1. Ni4TiGe3 [Im-3m, cubic]: DFT-LDA electronic density of states near the Fermi level (within about 0.2 eV) 0.709 states/eV per atom